crystal & case & method & remark & result \\
\hline
monoclinic (P21/c) ZrO2 with La on 12.5% of the cation sites and compensating vacancies on 3.12% of the O sites, with the dopants clustered on neighbouring sites & no external stress, supercell composition Zr28La4O62 & r²SCAN & not checked against measurements; the polar phase is strongly distorted; a more distorted form of the stress-free monoclinic phase is lower & energy relative to the polar o-phase (Pca2_1) -15.2 meV per formula unit \\
GaCl2(PH3)⁺ formation from gas-phase GaCl3(PH3) (e⁻ + GaCl3(PH3) → GaCl2(PH3)⁺ + Cl + 2e⁻) & - & ωB97M-V//ωB97X-D3(BJ) & not checked against measurements & 0 K thermochemical limit for the reaction 11.06 eV \\
gas-phase reaction PH2(NHMe) → PH2 + NHMe & - & a collision-limit estimate on ωB97M-V//PBE0-D3(BJ) & not checked against measurements & log10 of the upper limit to the high-pressure-limit rate constant (s⁻¹) at 200 °C -15.2; log10 of the upper limit to the high-pressure-limit rate constant (s⁻¹) at 300 °C -9.3; log10 of the upper limit to the high-pressure-limit rate constant (s⁻¹) at 400 °C -5.2 \\
aqueous Zr–O hydrolysis (cluster: Zr(OH)3-OZr(OH)3, model for: ZrO2, reagent: H2O, assisting species: NH3) & 1 M etchant, +3 explicit H2O, hydrolytic cleavage & PBE0-D3(BJ)/SMD//B3LYP-D4 & this method missed its lab check; in ωB97M-V/SMD it lies below a neighboring minimum, so is no barrier from that side; includes the metal's uptake of water; the metal may hold too few waters; forms with a further bridge, which can be much lower, were left out & ΔGTS relative to the free reactants for Zr–O bond scission at 25 °C -6.7 kJ mol⁻¹ \\
free-standing (101)-oriented anatase TiO2 film (I41/amd, 4 cation layers thick) & 2×1 in-plane cell, uptake of 1 H2O per face per 39 Å² & one-shot HSE06 on r2SCAN+rVV10 orbitals and geometries & not checked against measurements; sensitive to the arrangement of H & ionisation energy minus that of the adsorbate-free film (taken from the bulk valence band edge, mean of both sides) -0.55 eV \\
reaction Al(CH3CH(CH2)CH3)(dmap)* → Al(dmap)* + CH3CH(CH2)CH3* on Al/Ni-terminated NiAl(110) & dmap: 1-dimethylamino-2-propoxide & rev-vdW-DF2 & - & TS Al···C distance (bond cleavage) 2.70 Å; abs(ν_imag) at the TS, rigid slab 91 cm^-1; transition-state net Bader charge of the adsorbate 0.13 e; ZPE difference between transition state and initial state -0.04 eV \\
3L-WS2 in the AbA-BcB-CbC configuration & stacking listed bottom to top, anions in uppercase & HSE06 on r2SCAN+rVV10 geometries & not checked against measurements & calculated band gap Eg 1.77 eV \\
chlorinated monoclinic HfO2 (-111) slab, with terminal Cl at 2.3 per nm² and bridging Cl at 6.9 per nm² & etch step *HfCl3 + *O + HF(g) + HF(g) → *HfCl3-F + *O-H + HF(g) (HF splitting its H-F bond over HfCl3 and O, with a second HF as the proton's relay), lateral cell area of 1.31 nm² & transition-state theory on r2SCAN+rVV10 & not checked against measurements; includes the strain of a crowded layer & log10 of the kinetic constant in s⁻¹ for the adsorbed molecule passing over the barrier at 25 °C -4.8; log10 of the kinetic constant in s⁻¹ for the adsorbed molecule passing over the barrier at 250 °C 1.7; log10 of the kinetic constant in s⁻¹ for the adsorbed molecule passing over the barrier at 600 °C 5.2 \\
reaction Cu(acac)2* → Cu(acac)* + acac* on Al-terminated θ-CuAl2(001) precovered with 1.1 acac per nm² & 1.83 nm² cell, acac: acetylacetonate & harmonic transition-state theory on r2SCAN+rVV10//rev-vdW-DF2 & the same calculation in rev-vdW-DF2 missed its lab check on clean surfaces' barriers; it may split as it lands; the barrier may be far too high, as the path may not begin at the reactant's lowest pose; the surface itself rearranges; may be too fast, as any rise to the separated fragments isn't counted & log10 of the forward rate coefficient in s⁻¹ at 200 °C -2.2; log10 of the forward rate coefficient in s⁻¹ at 300 °C 0.4; log10 of the forward rate coefficient in s⁻¹ at 400 °C 2.3 \\
am-SiO2 with a surface concentration of 4.1 Si-CH3 moieties per nm² & surface Si atom (bonded to 4 O; 2.2 Å below the adsorbate-free surface's top heavy atom) beside reacted ClF3 (split into ClF (with no bond to the surface), CH3F (with CH3 from the slab, with no bond to the surface) and F (on Si)), adsorbed at a surface density of 0.69 × 10¹⁴ per cm² & HSE06 ΔSCF on r2SCAN+rVV10 geometries & its lab check passed, but had no case like this; one small patch, and a learned potential made the glass; other products may be lower & EB(Si 2p3/2) (adsorbate-free surface E_vac = 0, calibrated to one experimental line) 108.12 eV; Si 2p3/2 binding energy shift relative to the substrate peak 0.02 eV \\
amorphous InGaZnO4 & O atom (neighbours Ga at 1.83 Å (which has 4 O), In at 2.11 Å (6 O), In at 2.18 Å (5 O)), defect-free quenched configuration #8, spectral broadening 1 eV, measured ZnO peak used as the energy calibration standard & LAK with a full core hole on r2SCAN geometries & such values missed their lab check; a learned potential made the glass & O K-edge absorption onset at a cross section of 0.25 Mb 531.55 eV; O K-edge absorption centroid position in the 528–548 eV window 538.51 eV; O K-edge XANES peak energy (peak 1 of 2) 533.0 eV; energy of the 2nd of 2 peaks in the O K-edge XANES 537.3 eV \\
adsorbate-free Co(0001) surface & ordered monolayer of the phosphonic acid C6H7O3P (R-PO(OH)2 → RPO3* + H2, R = phenyl), molecular coverage 4.76 nm⁻², 2 per periodic cell & r2SCAN+rVV10 on rev-vdW-DF2 geometries & not checked against measurements & average reaction energy per adsorbate (uncoated surface and gas as reference, negative = favourable) -2.38 eV; φ (uncoated substrate) 5.14 eV \\